First-principles data

r2SCAN+rVV10 run on TiAg2RbCl8 (P-1) finished: average volume per atom = 25.2 A^3/atom